| Compound | System | Method | Remark | Result |
|---|---|---|---|---|
| a-C:H (36 at.% H, C96H54) | reaction C=C + HF → C(F)-CH of one molecule with one C=C bond, at one 1.34 Å bond picked as typical, with the attacked C bonded to 3 C, and the double bond's other C to 1 H and 2 C at angles of 118° and 118° to the bond | rev-vdW-DF2 on r2SCAN+rVV10 geometries | not checked against measurements; the glass is a bond-switching model | pre-reaction complex (PRC) formation energy from the free gas molecule and the empty glass host 1.11 eV |
| gaseous SbMe2(OSiMe3) | - | PBE0-D3(BJ) | - | interatomic distance between the central antimony atom and the carbon atom of the ligand 2.140 Å; interatomic distance between the central antimony atom and the oxygen atom of the ligand 1.969 Å; intrinsic atomic orbital (IAO) charge of the central Sb atom 1.00 e; Bader charge of the central Sb atom 1.37 e |